Simulation summary

Task: estimate the DFT-r2SCAN result for Nb₃PdAu [I4mm].
Answer: real part of the dielectric function at 633 nm 3.7 and optical dielectric constant (imaginary part, 633 nm) 27

Q: What does r2SCAN+rVV10 give for Y₆GeSi₂Te₃ [C2/m]?
A: The real part of the dielectric function at 633 nm is 5.8 and the optical dielectric constant (imaginary part, 633 nm) is 11.

Q: What does r2SCAN+rVV10 give for AuSn₃Se₄ [I4/mmm]?
A: The real part of the dielectric function at 633 nm is 2.6 and the optical dielectric constant (imaginary part, 633 nm) is 39.

Q: What does DFT-r2SCAN give for ordered Ga₀.₇₅Al₀.₂₅ [I4/mmm]?
A: The real part of the dielectric function at 633 nm is -64 and the optical dielectric constant (imaginary part, 633 nm) is 18.

Q: What does DFT-r2SCAN give for Sc2NiIn2Sn4 [Cmmm]?
A: The real part of the dielectric function at 633 nm is -1.6 and the optical dielectric constant (imaginary part, 633 nm) is 21.

Q: What does r2SCAN+rVV10 give for Ca₂CeN₂ [R3̄m]?
A: The real part of the dielectric function at 633 nm is 5.4 and the optical dielectric constant (imaginary part, 633 nm) is 2.9.

Q: What does DFT-r2SCAN give for Y₃PdZn₈ [R3m]?
A: The real part of the dielectric function at 633 nm is -6.2 and the optical dielectric constant (imaginary part, 633 nm) is 19.

Task: estimate the DFT-r2SCAN result for RhPd₂Al₄ [Cmmm].
Answer: real part of the dielectric function at 633 nm -6.2 and optical dielectric constant (imaginary part, 633 nm) 12

Q: What does DFT-r2SCAN give for Ba₂ScGeO₆ [Fm3̄m]?
A: The real part of the dielectric function at 633 nm is 2.2 and the optical dielectric constant (imaginary part, 633 nm) is 0.78.

Q: What does DFT-r2SCAN give for EuAg [Pnma]?
A: The real part of the dielectric function at 633 nm is -7.7 and the optical dielectric constant (imaginary part, 633 nm) is 13.

Q: What does DFT-r2SCAN give for ordered Hf₀.₅Zr₀.₅In [Cmmm]?
A: The real part of the dielectric function at 633 nm is 3.3 and the optical dielectric constant (imaginary part, 633 nm) is 17.

Task: estimate the DFT-r2SCAN result for HfTiZnIn [P4mm].
Answer: real part of the dielectric function at 633 nm 0.15 and optical dielectric constant (imaginary part, 633 nm) 18

Q: What does DFT-r2SCAN give for SrNiPdGa [R3m]?
A: The real part of the dielectric function at 633 nm is -5.3 and the optical dielectric constant (imaginary part, 633 nm) is 11.

Task: estimate the DFT-r2SCAN result for Mg₃RhIr₂Sn₃ [P6̄2m].
Answer: real part of the dielectric function at 633 nm -2.8 and optical dielectric constant (imaginary part, 633 nm) 13

Task: estimate the DFT-r2SCAN result for AgAuSn₆ [R3̄].
Answer: real part of the dielectric function at 633 nm -29 and optical dielectric constant (imaginary part, 633 nm) 23

Q: What does DFT-r2SCAN give for LaMg₅Ni [Cmcm]?
A: The real part of the dielectric function at 633 nm is -11 and the optical dielectric constant (imaginary part, 633 nm) is 22.

Q: What does DFT-r2SCAN give for Nb₂BeB [Amm2]?
A: The real part of the dielectric function at 633 nm is 5.4 and the optical dielectric constant (imaginary part, 633 nm) is 21.

Task: estimate the r2SCAN+rVV10 result for NbS₂ [R3̄m].
Answer: real part of the dielectric function at 633 nm -0.49 and optical dielectric constant (imaginary part, 633 nm) 5.0

Task: estimate the DFT-r2SCAN result for Sc₆PSe₂S₃ [C2/m].
Answer: real part of the dielectric function at 633 nm -2.8 and optical dielectric constant (imaginary part, 633 nm) 3.5

Q: What does r2SCAN+rVV10 give for RbCuScSe3 [P21/m]?
A: The real part of the dielectric function at 633 nm is 4.3 and the optical dielectric constant (imaginary part, 633 nm) is 1.8.

Q: What does DFT-r2SCAN give for Gd3OsAl3Ge2 [P-62m]?
A: The real part of the dielectric function at 633 nm is 12 and the optical dielectric constant (imaginary part, 633 nm) is 19.

Q: What does DFT-r2SCAN give for Hf₂CuAg₃ [P4mm]?
A: The real part of the dielectric function at 633 nm is 4.2 and the optical dielectric constant (imaginary part, 633 nm) is 24.

Q: What does DFT-r2SCAN give for CaPtZn₂ [Pnma]?
A: The real part of the dielectric function at 633 nm is -5.7 and the optical dielectric constant (imaginary part, 633 nm) is 16.

Task: estimate the DFT-r2SCAN result for Ta₄FeRu₃ [I4/mmm].
Answer: real part of the dielectric function at 633 nm 9.2 and optical dielectric constant (imaginary part, 633 nm) 22